Relaxed structures from a DFT study of an adlayer of NH3 on Al/Ru-terminated RuAl(110)

They can include metastable forms and reference structures, such as a clean host or a free molecule. Learned potentials proposed many of the starting structures, and made any amorphous part.

A slab (Al32H3NRu32), relaxed in rev-vdW-DF2 with the first 32 atoms held:
68
Lattice="10.3674 0 0 -3.4558 9.7744 0 0 0 22.5" pbc="T T F"
Ru 0.864 1.222 6
Al 3.456 1.222 6
Ru 6.048 1.222 6
Al 8.639 1.222 6
Al 0 3.665 6
Ru 2.592 3.665 6
Al 5.184 3.665 6
Ru 7.776 3.665 6
Ru -0.864 6.109 6
Al 1.728 6.109 6
Ru 4.32 6.109 6
Al 6.912 6.109 6
Al -1.728 8.553 6
Ru 0.864 8.553 6
Al 3.456 8.553 6
Ru 6.048 8.553 6
Al 0 0 8.116
Ru 2.592 0 8.116
Al 5.184 0 8.116
Ru 7.776 0 8.116
Ru -0.864 2.444 8.116
Al 1.728 2.444 8.116
Ru 4.32 2.444 8.116
Al 6.912 2.444 8.116
Al -1.728 4.887 8.116
Ru 0.864 4.887 8.116
Al 3.456 4.887 8.116
Ru 6.048 4.887 8.116
Ru -2.592 7.331 8.116
Al 0 7.331 8.116
Ru 2.592 7.331 8.116
Al 5.184 7.331 8.116
Ru 0.875 1.214 10.208
Al 3.468 1.231 10.212
Ru 6.064 1.215 10.209
Al 8.651 1.238 10.207
Al -0.012 3.648 10.207
Ru 2.576 3.672 10.209
Al 5.172 3.655 10.212
Ru 7.765 3.673 10.207
Ru -0.852 6.096 10.209
Al 1.744 6.131 10.241
Ru 4.321 6.108 10.211
Al 6.918 6.123 10.212
Al -1.733 8.538 10.212
Al 3.44 8.53 10.24
Ru 0.864 8.553 10.211
Ru 6.036 8.565 10.208
Al 5.189 0 12.317
Ru 7.794 0.031 12.285
Ru -0.864 2.444 12.32
Al 1.733 2.434 12.336
Ru 4.32 2.444 12.318
Al 6.906 2.456 12.336
Ru 0.84 4.858 12.284
Al 3.446 4.885 12.318
Ru 6.04 4.892 12.287
Al 8.625 4.889 12.336
Ru -2.591 7.331 12.318
Al 0.002 7.326 12.318
Al 5.183 7.34 12.316
Al -3.446 9.773 12.335
Ru -0.861 9.772 12.287
Ru 2.593 7.331 12.45
N 2.614 7.311 14.689
H 3.427 6.804 15.044
H 1.774 6.854 15.053
H 2.652 8.263 15.06

A slab (Al32H6N2Ru32), relaxed in rev-vdW-DF2 with the first 32 atoms held:
72
Lattice="10.3674 0 0 -3.4558 9.7744 0 0 0 22.5" pbc="T T F"
Ru 0.864 1.222 6
Al 3.456 1.222 6
Ru 6.048 1.222 6
Al 8.639 1.222 6
Al 0 3.665 6
Ru 2.592 3.665 6
Al 5.184 3.665 6
Ru 7.776 3.665 6
Ru -0.864 6.109 6
Al 1.728 6.109 6
Ru 4.32 6.109 6
Al 6.912 6.109 6
Al -1.728 8.553 6
Ru 0.864 8.553 6
Al 3.456 8.553 6
Ru 6.048 8.553 6
Al 0 0 8.116
Ru 2.592 0 8.116
Al 5.184 0 8.116
Ru 7.776 0 8.116
Ru -0.864 2.444 8.116
Al 1.728 2.444 8.116
Ru 4.32 2.444 8.116
Al 6.912 2.444 8.116
Al -1.728 4.887 8.116
Ru 0.864 4.887 8.116
Al 3.456 4.887 8.116
Ru 6.048 4.887 8.116
Ru -2.592 7.331 8.116
Al 0 7.331 8.116
Ru 2.592 7.331 8.116
Al 5.184 7.331 8.116
Ru 0.864 1.222 10.219
Al 3.446 1.217 10.239
Ru 6.048 1.222 10.203
Al 8.649 1.227 10.239
Al -0.001 3.655 10.239
Ru 2.596 3.671 10.208
Al 5.189 3.667 10.206
Ru 7.784 3.659 10.209
Ru -0.864 6.109 10.203
Al 1.728 6.114 10.207
Ru 4.32 6.109 10.204
Al 6.912 6.104 10.207
Ru 6.043 8.547 10.208
Al -1.727 8.563 10.239
Ru 0.855 8.559 10.209
Al 3.45 8.551 10.206
Al 5.173 0.015 12.31
Al 6.922 2.429 12.31
Al 1.735 2.453 12.304
Ru 4.342 2.48 12.3
Al -1.711 4.884 12.31
Ru 0.89 4.919 12.301
Al 3.465 4.901 12.334
Ru 6.056 4.881 12.301
Al -0.017 7.334 12.31
Ru 2.583 7.337 12.301
Al 5.175 7.318 12.334
Ru 7.749 7.299 12.301
Ru 4.297 9.738 12.3
Al 6.904 9.766 12.304
Ru 2.587 0.003 12.42
Ru -0.859 2.441 12.42
N 9.421 2.497 14.659
N -0.782 9.721 14.659
H 2.83 0.886 15.031
H 9.264 1.557 15.031
H -0.078 2.877 15.042
H 8.651 3.094 14.971
H -0.011 9.125 14.971
H -1.65 9.34 15.042

A slab (Al32H6N2Ru32), relaxed in rev-vdW-DF2 with the first 32 atoms held:
72
Lattice="10.3674 0 0 -3.4558 9.7744 0 0 0 22.5" pbc="T T F"
Ru 0.864 1.222 6
Al 3.456 1.222 6
Ru 6.048 1.222 6
Al 8.639 1.222 6
Al 0 3.665 6
Ru 2.592 3.665 6
Al 5.184 3.665 6
Ru 7.776 3.665 6
Ru -0.864 6.109 6
Al 1.728 6.109 6
Ru 4.32 6.109 6
Al 6.912 6.109 6
Al -1.728 8.553 6
Ru 0.864 8.553 6
Al 3.456 8.553 6
Ru 6.048 8.553 6
Al 0 0 8.116
Ru 2.592 0 8.116
Al 5.184 0 8.116
Ru 7.776 0 8.116
Ru -0.864 2.444 8.116
Al 1.728 2.444 8.116
Ru 4.32 2.444 8.116
Al 6.912 2.444 8.116
Al -1.728 4.887 8.116
Ru 0.864 4.887 8.116
Al 3.456 4.887 8.116
Ru 6.048 4.887 8.116
Ru -2.592 7.331 8.116
Al 0 7.331 8.116
Ru 2.592 7.331 8.116
Al 5.184 7.331 8.116
Ru 0.874 1.215 10.209
Al 3.471 1.244 10.21
Ru 6.073 1.203 10.21
Al 8.665 1.259 10.229
Al -0.027 3.628 10.236
Al 5.168 3.644 10.213
Ru 2.566 3.683 10.21
Ru 7.765 3.673 10.209
Ru -0.839 6.091 10.21
Al 1.754 6.147 10.229
Ru 4.33 6.102 10.209
Al 6.927 6.13 10.21
Al -1.743 8.531 10.213
Al 3.429 8.515 10.236
Ru 0.854 8.56 10.209
Ru 6.021 8.57 10.21
Ru 2.596 0.003 12.276
Ru 7.783 0.008 12.263
Al 1.726 2.441 12.32
Ru 4.317 2.44 12.329
Al 6.903 2.451 12.318
Al -1.727 4.885 12.32
Ru 0.872 4.895 12.263
Al 3.468 4.883 12.318
Ru 6.052 4.891 12.276
Al -0.008 7.338 12.318
Al 5.182 7.329 12.32
Ru 7.773 7.327 12.329
Al -3.444 9.769 12.318
Al 1.729 9.773 12.32
Ru 9.5 2.439 12.46
Ru 2.588 7.326 12.46
N -0.842 2.479 14.7
N 2.605 7.369 14.7
H -0.245 3.247 15.018
H 3.279 8.068 15.022
H -0.475 1.603 15.078
H 8.585 2.622 15.074
H 2.87 6.458 15.081
H 1.683 7.615 15.068

A slab (Al32H6N2Ru32), relaxed in rev-vdW-DF2 with the first 32 atoms held:
72
Lattice="10.3674 0 0 -3.4558 9.7744 0 0 0 22.5" pbc="T T F"
Ru 0.864 1.222 6
Al 3.456 1.222 6
Ru 6.048 1.222 6
Al 8.639 1.222 6
Al 0 3.665 6
Ru 2.592 3.665 6
Al 5.184 3.665 6
Ru 7.776 3.665 6
Ru -0.864 6.109 6
Al 1.728 6.109 6
Ru 4.32 6.109 6
Al 6.912 6.109 6
Al -1.728 8.553 6
Ru 0.864 8.553 6
Al 3.456 8.553 6
Ru 6.048 8.553 6
Al 0 0 8.116
Ru 2.592 0 8.116
Al 5.184 0 8.116
Ru 7.776 0 8.116
Ru -0.864 2.444 8.116
Al 1.728 2.444 8.116
Ru 4.32 2.444 8.116
Al 6.912 2.444 8.116
Al -1.728 4.887 8.116
Ru 0.864 4.887 8.116
Al 3.456 4.887 8.116
Ru 6.048 4.887 8.116
Ru -2.592 7.331 8.116
Al 0 7.331 8.116
Ru 2.592 7.331 8.116
Al 5.184 7.331 8.116
Ru 0.873 1.216 10.209
Al 3.454 1.211 10.239
Ru 6.052 1.228 10.208
Al 8.645 1.223 10.207
Al 0 3.66 10.206
Ru 2.592 3.665 10.203
Al 5.184 3.671 10.206
Ru 7.776 3.665 10.204
Ru -0.868 6.103 10.208
Al 1.729 6.119 10.239
Ru 4.311 6.115 10.209
Al 6.907 6.107 10.206
Al 3.447 8.548 10.239
Al -1.719 8.557 10.239
Ru 0.864 8.553 10.219
Ru 6.048 8.553 10.203
Al 5.19 0.009 12.304
Ru 7.798 0.035 12.3
Ru -0.855 2.437 12.301
Al 1.745 2.439 12.31
Ru 4.346 2.477 12.3
Al 6.921 2.457 12.334
Ru 0.838 4.854 12.3
Al 3.439 4.891 12.31
Ru 6.039 4.893 12.301
Al 8.63 4.874 12.334
Al -0.006 7.321 12.304
Al 5.175 7.346 12.31
Ru 7.754 7.295 12.3
Al -3.446 9.759 12.31
Ru 2.587 7.335 12.42
Ru -0.859 9.77 12.42
N 2.51 0.058 14.658
N 2.674 7.273 14.658
H 3.355 0.493 15.036
H 1.705 0.607 14.969
H 3.48 6.725 14.969
H 1.83 6.836 15.036
H 2.77 8.218 15.038
H -1.044 8.887 15.038

A slab (Al32H6N2Ru32), relaxed in rev-vdW-DF2 with the first 32 atoms held:
72
Lattice="10.3674 0 0 -3.4558 9.7744 0 0 0 22.5" pbc="T T F"
Ru 0.864 1.222 6
Al 3.456 1.222 6
Ru 6.048 1.222 6
Al 8.639 1.222 6
Al 0 3.665 6
Ru 2.592 3.665 6
Al 5.184 3.665 6
Ru 7.776 3.665 6
Ru -0.864 6.109 6
Al 1.728 6.109 6
Ru 4.32 6.109 6
Al 6.912 6.109 6
Al -1.728 8.553 6
Ru 0.864 8.553 6
Al 3.456 8.553 6
Ru 6.048 8.553 6
Al 0 0 8.116
Ru 2.592 0 8.116
Al 5.184 0 8.116
Ru 7.776 0 8.116
Ru -0.864 2.444 8.116
Al 1.728 2.444 8.116
Ru 4.32 2.444 8.116
Al 6.912 2.444 8.116
Al -1.728 4.887 8.116
Ru 0.864 4.887 8.116
Al 3.456 4.887 8.116
Ru 6.048 4.887 8.116
Ru -2.592 7.331 8.116
Al 0 7.331 8.116
Ru 2.592 7.331 8.116
Al 5.184 7.331 8.116
Ru 0.873 1.215 10.208
Al 3.47 1.244 10.211
Ru 6.073 1.204 10.209
Al 8.665 1.259 10.23
Al -0.027 3.628 10.235
Al 5.168 3.644 10.212
Ru 2.565 3.684 10.21
Ru 7.765 3.673 10.209
Ru -0.839 6.091 10.209
Al 1.754 6.147 10.23
Ru 4.329 6.102 10.208
Al 6.926 6.131 10.211
Al -1.744 8.532 10.212
Al 3.429 8.516 10.235
Ru 0.853 8.56 10.209
Ru 6.021 8.571 10.21
Ru 2.598 0 12.276
Al 5.186 0 12.319
Ru 7.784 0.003 12.263
Al 1.728 2.438 12.32
Ru 4.318 2.441 12.329
Al 6.905 2.447 12.318
Al -1.726 4.887 12.319
Ru 0.873 4.89 12.264
Al 3.469 4.884 12.319
Ru 6.053 4.888 12.276
Al -0.006 7.335 12.318
Al 5.184 7.325 12.32
Ru 7.774 7.327 12.329
Al -3.443 9.771 12.319
Ru 9.501 2.44 12.46
Ru 2.589 7.328 12.46
N -0.863 2.476 14.7
N 2.59 7.365 14.7
H -0.095 3.063 15.034
H 3.354 7.957 15.034
H 9.623 1.534 15.078
H 8.626 2.859 15.059
H 2.714 6.424 15.079
H 1.709 7.742 15.058

A slab (Al32H9N3Ru32), relaxed in rev-vdW-DF2 with the first 32 atoms held:
76
Lattice="10.3674 0 0 -3.4558 9.7744 0 0 0 22.5" pbc="T T F"
Ru 0.864 1.222 6
Al 3.456 1.222 6
Ru 6.048 1.222 6
Al 8.639 1.222 6
Al 0 3.665 6
Ru 2.592 3.665 6
Al 5.184 3.665 6
Ru 7.776 3.665 6
Ru -0.864 6.109 6
Al 1.728 6.109 6
Ru 4.32 6.109 6
Al 6.912 6.109 6
Al -1.728 8.553 6
Ru 0.864 8.553 6
Al 3.456 8.553 6
Ru 6.048 8.553 6
Al 0 0 8.116
Ru 2.592 0 8.116
Al 5.184 0 8.116
Ru 7.776 0 8.116
Ru -0.864 2.444 8.116
Al 1.728 2.444 8.116
Ru 4.32 2.444 8.116
Al 6.912 2.444 8.116
Al -1.728 4.887 8.116
Ru 0.864 4.887 8.116
Al 3.456 4.887 8.116
Ru 6.048 4.887 8.116
Ru -2.592 7.331 8.116
Al 0 7.331 8.116
Ru 2.592 7.331 8.116
Al 5.184 7.331 8.116
Ru 0.847 1.229 10.204
Al 3.45 1.214 10.237
Ru 6.036 1.23 10.216
Al 8.617 1.199 10.232
Al 0.022 3.689 10.234
Ru 2.603 3.658 10.216
Al 5.188 3.672 10.24
Ru 7.792 3.658 10.205
Ru -0.866 6.111 10.203
Al 1.714 6.08 10.232
Ru 4.307 6.122 10.205
Al 6.905 6.101 10.206
Ru 0.876 8.54 10.204
Al -1.721 8.562 10.208
Al 3.47 8.582 10.234
Ru 6.05 8.551 10.203
Al 1.725 2.432 12.299
Ru 9.5 2.442 12.278
Al 6.905 2.459 12.303
Al -1.717 4.888 12.309
Al 3.472 4.887 12.304
Ru 6.077 4.93 12.315
Ru -2.592 7.33 12.287
Al 0 7.325 12.308
Ru 2.591 7.328 12.278
Al 5.18 7.342 12.31
Ru -0.888 9.741 12.318
Al 1.717 9.768 12.299
Al 6.906 9.773 12.308
Ru 7.768 0.009 12.436
Ru 4.317 2.44 12.393
Ru 0.874 4.884 12.437
N 4.333 2.47 14.634
N 0.744 4.972 14.677
N 4.431 9.692 14.676
H 4.712 1.594 15.001
H 3.384 2.574 14.998
H 4.909 3.252 14.959
H -0.033 5.572 14.966
H 3.612 9.205 15.047
H 5.268 9.182 14.969
H 7.935 0.862 15.066
H 0.583 4.035 15.053
H 1.608 5.359 15.065

A slab (Al32H9N3Ru32), relaxed in rev-vdW-DF2 with the first 32 atoms held:
76
Lattice="10.3674 0 0 -3.4558 9.7744 0 0 0 22.5" pbc="T T F"
Ru 0.864 1.222 6
Al 3.456 1.222 6
Ru 6.048 1.222 6
Al 8.639 1.222 6
Al 0 3.665 6
Ru 2.592 3.665 6
Al 5.184 3.665 6
Ru 7.776 3.665 6
Ru -0.864 6.109 6
Al 1.728 6.109 6
Ru 4.32 6.109 6
Al 6.912 6.109 6
Al -1.728 8.553 6
Ru 0.864 8.553 6
Al 3.456 8.553 6
Ru 6.048 8.553 6
Al 0 0 8.116
Ru 2.592 0 8.116
Al 5.184 0 8.116
Ru 7.776 0 8.116
Ru -0.864 2.444 8.116
Al 1.728 2.444 8.116
Ru 4.32 2.444 8.116
Al 6.912 2.444 8.116
Al -1.728 4.887 8.116
Ru 0.864 4.887 8.116
Al 3.456 4.887 8.116
Ru 6.048 4.887 8.116
Ru -2.592 7.331 8.116
Al 0 7.331 8.116
Ru 2.592 7.331 8.116
Al 5.184 7.331 8.116
Ru 0.851 1.235 10.205
Al 3.45 1.213 10.206
Ru 6.045 1.224 10.203
Al 8.625 1.193 10.232
Al 0.014 3.694 10.234
Ru 2.594 3.664 10.203
Al 5.191 3.675 10.208
Ru 7.788 3.652 10.204
Ru -0.875 6.117 10.216
Al 1.705 6.086 10.232
Ru 4.303 6.116 10.204
Al 6.906 6.101 10.237
Ru 0.88 8.545 10.205
Ru 6.059 8.545 10.216
Al -1.723 8.56 10.24
Al 3.479 8.576 10.234
Al 0.017 0 12.304
Ru 2.622 0.042 12.315
Al 5.195 0 12.31
Ru 4.319 2.443 12.287
Al 6.912 2.438 12.308
Ru 9.502 2.44 12.278
Al 1.724 2.454 12.31
Al 3.45 4.885 12.308
Ru 6.024 4.853 12.318
Al 8.629 4.881 12.299
Al -0.007 7.346 12.303
Ru 2.588 7.329 12.278
Al 5.181 7.318 12.3
Ru 0.858 4.896 12.436
Ru 7.772 7.327 12.393
Ru 4.331 9.77 12.437
N -2.581 7.355 14.634
N 7.652 0.085 14.677
N 0.971 4.808 14.677
H 6.884 0.697 14.965
H 0.149 4.323 15.046
H 1.806 4.295 14.972
H 8.066 6.442 15.002
H 6.853 7.563 14.995
H -1.928 8.072 14.961
H 8.521 0.457 15.069
H 1.02 5.753 15.065
H 4.018 8.924 15.052

A slab (Al32H9N3Ru32), relaxed in rev-vdW-DF2 with the first 32 atoms held:
76
Lattice="10.3674 0 0 -3.4558 9.7744 0 0 0 22.5" pbc="T T F"
Ru 0.864 1.222 6
Al 3.456 1.222 6
Ru 6.048 1.222 6
Al 8.639 1.222 6
Al 0 3.665 6
Ru 2.592 3.665 6
Al 5.184 3.665 6
Ru 7.776 3.665 6
Ru -0.864 6.109 6
Al 1.728 6.109 6
Ru 4.32 6.109 6
Al 6.912 6.109 6
Al -1.728 8.553 6
Ru 0.864 8.553 6
Al 3.456 8.553 6
Ru 6.048 8.553 6
Al 0 0 8.116
Ru 2.592 0 8.116
Al 5.184 0 8.116
Ru 7.776 0 8.116
Ru -0.864 2.444 8.116
Al 1.728 2.444 8.116
Ru 4.32 2.444 8.116
Al 6.912 2.444 8.116
Al -1.728 4.887 8.116
Ru 0.864 4.887 8.116
Al 3.456 4.887 8.116
Ru 6.048 4.887 8.116
Ru -2.592 7.331 8.116
Al 0 7.331 8.116
Ru 2.592 7.331 8.116
Al 5.184 7.331 8.116
Ru 0.882 1.215 10.208
Ru 6.076 1.202 10.206
Al 3.475 1.251 10.208
Al 8.67 1.257 10.235
Al -0.03 3.631 10.227
Al 5.163 3.637 10.204
Ru 2.563 3.686 10.207
Ru 7.758 3.672 10.207
Ru -0.847 6.097 10.209
Al 1.751 6.149 10.235
Ru 4.332 6.095 10.208
Al 6.932 6.139 10.239
Al -1.749 8.524 10.236
Al 3.433 8.513 10.227
Ru 0.851 8.568 10.206
Ru 6.032 8.564 10.212
Al 0.012 0.005 12.306
Ru 2.614 0.032 12.271
Al 5.19 0.008 12.317
Ru 4.322 2.45 12.337
Al 6.92 2.425 12.32
Al 1.73 2.452 12.32
Ru 6.016 4.843 12.27
Ru 0.846 4.886 12.263
Al 3.436 4.892 12.322
Al 8.614 4.889 12.302
Al -0.001 7.344 12.301
Al 5.193 7.308 12.307
Ru 4.326 9.756 12.261
Ru -2.59 7.335 12.437
Ru -0.862 2.45 12.451
Ru 2.593 7.338 12.451
N 9.461 2.395 14.697
N -2.561 7.279 14.689
N 2.55 7.33 14.698
H 8.977 1.543 14.992
H 2.223 6.418 15.025
H 7.022 6.713 15.022
H -1.691 6.861 15.027
H 1.917 8.054 15.046
H 0.041 2.396 15.082
H 8.957 3.203 15.069
H 3.483 7.508 15.076
H -2.634 8.225 15.072

A slab (Al32H9N3Ru32), relaxed in rev-vdW-DF2 with the first 32 atoms held:
76
Lattice="10.3674 0 0 -3.4558 9.7744 0 0 0 22.5" pbc="T T F"
Ru 0.864 1.222 6
Al 3.456 1.222 6
Ru 6.048 1.222 6
Al 8.639 1.222 6
Al 0 3.665 6
Ru 2.592 3.665 6
Al 5.184 3.665 6
Ru 7.776 3.665 6
Ru -0.864 6.109 6
Al 1.728 6.109 6
Ru 4.32 6.109 6
Al 6.912 6.109 6
Al -1.728 8.553 6
Ru 0.864 8.553 6
Al 3.456 8.553 6
Ru 6.048 8.553 6
Al 0 0 8.116
Ru 2.592 0 8.116
Al 5.184 0 8.116
Ru 7.776 0 8.116
Ru -0.864 2.444 8.116
Al 1.728 2.444 8.116
Ru 4.32 2.444 8.116
Al 6.912 2.444 8.116
Al -1.728 4.887 8.116
Ru 0.864 4.887 8.116
Al 3.456 4.887 8.116
Ru 6.048 4.887 8.116
Ru -2.592 7.331 8.116
Al 0 7.331 8.116
Ru 2.592 7.331 8.116
Al 5.184 7.331 8.116
Ru 0.881 1.21 10.209
Ru 6.06 1.208 10.208
Al 3.478 1.261 10.23
Al 8.659 1.251 10.237
Al -0.021 3.637 10.238
Al 5.16 3.625 10.232
Ru 2.579 3.68 10.207
Ru 7.759 3.677 10.212
Ru -0.847 6.102 10.208
Al 1.748 6.138 10.206
Ru 4.348 6.089 10.206
Al 6.942 6.144 10.232
Al -1.758 8.518 10.231
Al 3.435 8.524 10.206
Ru 0.835 8.573 10.207
Ru 6.029 8.56 10.207
Ru 2.583 0.007 12.264
Al 5.172 -0.001 12.321
Al 6.916 2.424 12.307
Al 1.722 2.46 12.3
Al -1.707 4.889 12.307
Ru 0.893 4.925 12.271
Al 3.471 4.89 12.318
Ru 6.063 4.877 12.26
Al -0.004 7.342 12.321
Ru 2.592 7.331 12.337
Al 5.186 7.316 12.318
Ru 4.294 9.735 12.271
Al 6.895 9.773 12.3
Ru -0.865 2.443 12.437
Ru 4.318 2.444 12.451
Ru -2.593 7.332 12.451
N -0.819 2.402 14.689
N 4.314 2.494 14.698
N 7.727 7.323 14.698
H -0.013 1.866 15.02
H 8.697 1.96 15.045
H 3.462 2.939 15.045
H 5.117 3.036 15.024
H 7.502 6.381 15.027
H 7.01 7.965 15.044
H 4.368 1.546 15.078
H -0.747 3.354 15.056
H -1.734 7.607 15.077

A slab (Al32H12N4Ru32), relaxed in rev-vdW-DF2 with the first 32 atoms held:
80
Lattice="10.3674 0 0 -3.4558 9.7744 0 0 0 22.5" pbc="T T F"
Ru 0.864 1.222 6
Al 3.456 1.222 6
Ru 6.048 1.222 6
Al 8.639 1.222 6
Al 0 3.665 6
Ru 2.592 3.665 6
Al 5.184 3.665 6
Ru 7.776 3.665 6
Ru -0.864 6.109 6
Al 1.728 6.109 6
Ru 4.32 6.109 6
Al 6.912 6.109 6
Al -1.728 8.553 6
Ru 0.864 8.553 6
Al 3.456 8.553 6
Ru 6.048 8.553 6
Al 0 0 8.116
Ru 2.592 0 8.116
Al 5.184 0 8.116
Ru 7.776 0 8.116
Ru -0.864 2.444 8.116
Al 1.728 2.444 8.116
Ru 4.32 2.444 8.116
Al 6.912 2.444 8.116
Al -1.728 4.887 8.116
Ru 0.864 4.887 8.116
Al 3.456 4.887 8.116
Ru 6.048 4.887 8.116
Ru -2.592 7.331 8.116
Al 0 7.331 8.116
Ru 2.592 7.331 8.116
Al 5.184 7.331 8.116
Ru 0.885 1.207 10.208
Ru 6.069 1.206 10.205
Al 3.483 1.26 10.227
Al 8.667 1.26 10.227
Al -0.027 3.626 10.235
Al 5.156 3.626 10.235
Ru 2.57 3.68 10.208
Ru 7.754 3.681 10.205
Ru -0.842 6.093 10.205
Al 1.755 6.147 10.227
Ru 4.341 6.094 10.208
Al 6.939 6.148 10.227
Al -1.756 8.514 10.235
Al 3.429 8.513 10.235
Ru 0.842 8.568 10.205
Ru 6.026 8.567 10.208
Ru 2.599 0.011 12.261
Ru 7.783 0.01 12.261
Al 1.721 2.45 12.309
Al 6.904 2.45 12.302
Al -1.719 4.883 12.302
Ru 0.872 4.897 12.261
Al 3.465 4.883 12.309
Ru 6.054 4.898 12.261
Al -0.007 7.338 12.302
Al 5.177 7.338 12.309
Al -3.447 9.77 12.309
Al 1.737 9.77 12.302
Ru 4.316 2.436 12.445
Ru 9.498 2.437 12.445
Ru 2.586 7.324 12.445
Ru 7.772 7.324 12.445
N 4.378 2.45 14.699
N -0.878 2.502 14.699
N -2.534 7.337 14.699
N 2.58 7.388 14.699
H 5.042 1.751 15.042
H 8.609 2.893 15.042
H -0.108 3.099 15.013
H 4.682 3.375 15.014
H -1.868 6.641 15.042
H 1.699 7.779 15.043
H 3.35 7.984 15.013
H -2.235 8.264 15.014
H 9.603 1.562 15.086
H 3.455 2.241 15.085
H 2.694 6.448 15.085
H 6.91 7.125 15.085

A slab (Al32H12N4Ru32), relaxed in rev-vdW-DF2 with the first 32 atoms held:
80
Lattice="10.3674 0 0 -3.4558 9.7744 0 0 0 22.5" pbc="T T F"
Ru 0.864 1.222 6
Al 3.456 1.222 6
Ru 6.048 1.222 6
Al 8.639 1.222 6
Al 0 3.665 6
Ru 2.592 3.665 6
Al 5.184 3.665 6
Ru 7.776 3.665 6
Ru -0.864 6.109 6
Al 1.728 6.109 6
Ru 4.32 6.109 6
Al 6.912 6.109 6
Al -1.728 8.553 6
Ru 0.864 8.553 6
Al 3.456 8.553 6
Ru 6.048 8.553 6
Al 0 0 8.116
Ru 2.592 0 8.116
Al 5.184 0 8.116
Ru 7.776 0 8.116
Ru -0.864 2.444 8.116
Al 1.728 2.444 8.116
Ru 4.32 2.444 8.116
Al 6.912 2.444 8.116
Al -1.728 4.887 8.116
Ru 0.864 4.887 8.116
Al 3.456 4.887 8.116
Ru 6.048 4.887 8.116
Ru -2.592 7.331 8.116
Al 0 7.331 8.116
Ru 2.592 7.331 8.116
Al 5.184 7.331 8.116
Ru 0.864 1.222 10.202
Al 3.464 1.233 10.232
Ru 6.047 1.222 10.21
Al 8.632 1.211 10.232
Al 0.008 3.677 10.235
Ru 2.591 3.666 10.21
Al 5.176 3.654 10.235
Ru 7.775 3.666 10.202
Ru -0.864 6.109 10.21
Al 1.72 6.098 10.232
Ru 4.319 6.109 10.202
Al 6.919 6.12 10.232
Al -1.736 8.541 10.235
Ru 0.864 8.553 10.202
Al 3.464 8.564 10.235
Ru 6.047 8.553 10.21
Ru 2.599 0.001 12.296
Al 1.723 2.443 12.294
Al 6.911 2.449 12.294
Ru 9.504 2.437 12.295
Al -1.723 4.88 12.295
Al 3.465 4.885 12.294
Ru 6.054 4.889 12.295
Al -0.001 7.336 12.294
Ru 2.593 7.324 12.295
Al 5.179 7.33 12.294
Al -3.447 9.772 12.294
Al 1.733 9.767 12.294
Ru 7.781 0.004 12.411
Ru 4.318 2.437 12.411
Ru 0.87 4.891 12.411
Ru 7.774 7.324 12.411
N 7.749 0.03 14.659
N 4.283 2.461 14.659
N 0.837 4.916 14.659
N 7.739 7.347 14.659
H 8.654 0.348 15.017
H 7.032 0.675 14.999
H 4.301 1.503 15.019
H 3.428 2.908 14.998
H 5.088 2.988 15.009
H 0.621 3.979 15.01
H 1.742 5.231 15.017
H 0.122 5.563 14.999
H 7.743 6.388 15.017
H 6.892 7.807 14.999
H -1.816 7.861 15.01
H 4.081 8.867 15.011

A slab (Al32H12N4Ru32), relaxed in rev-vdW-DF2 with the first 32 atoms held:
80
Lattice="10.3674 0 0 -3.4558 9.7744 0 0 0 22.5" pbc="T T F"
Ru 0.864 1.222 6
Al 3.456 1.222 6
Ru 6.048 1.222 6
Al 8.639 1.222 6
Al 0 3.665 6
Ru 2.592 3.665 6
Al 5.184 3.665 6
Ru 7.776 3.665 6
Ru -0.864 6.109 6
Al 1.728 6.109 6
Ru 4.32 6.109 6
Al 6.912 6.109 6
Al -1.728 8.553 6
Ru 0.864 8.553 6
Al 3.456 8.553 6
Ru 6.048 8.553 6
Al 0 0 8.116
Ru 2.592 0 8.116
Al 5.184 0 8.116
Ru 7.776 0 8.116
Ru -0.864 2.444 8.116
Al 1.728 2.444 8.116
Ru 4.32 2.444 8.116
Al 6.912 2.444 8.116
Al -1.728 4.887 8.116
Ru 0.864 4.887 8.116
Al 3.456 4.887 8.116
Ru 6.048 4.887 8.116
Ru -2.592 7.331 8.116
Al 0 7.331 8.116
Ru 2.592 7.331 8.116
Al 5.184 7.331 8.116
Ru 0.856 1.223 10.207
Ru 6.032 1.238 10.217
Al 8.618 1.195 10.231
Al 0.029 3.686 10.232
Ru 2.612 3.656 10.217
Al 5.194 3.681 10.231
Ru 7.797 3.656 10.201
Ru -0.874 6.11 10.201
Al 1.709 6.081 10.231
Ru 4.303 6.126 10.201
Al 6.899 6.093 10.191
Ru 0.867 8.546 10.207
Ru 6.051 8.544 10.2
Al -1.716 8.571 10.234
Al 3.464 8.588 10.231
Al 3.444 1.206 10.276
Al 5.157 0.017 12.301
Ru -0.845 2.43 12.276
Al 1.752 2.425 12.3
Al 6.935 2.462 12.297
Al -1.703 4.864 12.308
Al 3.465 4.915 12.296
Ru 6.085 4.94 12.314
Al -0.017 7.313 12.292
Ru 2.573 7.344 12.276
Al 5.153 7.346 12.308
Ru 7.738 7.278 12.274
Al 6.899 9.752 12.291
Ru 7.757 0.01 12.433
Ru 4.355 2.494 12.384
Ru 0.879 4.875 12.432
Ru -0.897 9.729 12.423
N 4.461 2.646 14.629
N 0.733 4.949 14.678
N -1.016 9.566 14.682
N 4.426 9.667 14.678
H 5.021 3.478 14.843
H -1.586 8.73 14.854
H 4.919 1.83 15.045
H 0.572 4.006 15.04
H -0.053 5.54 14.963
H 5.242 9.117 14.96
H 3.589 9.206 15.043
H 1.971 0.593 15.112
H 7.969 0.831 15.075
H 3.535 2.756 15.051
H 1.593 5.338 15.074
H -0.102 9.429 15.122
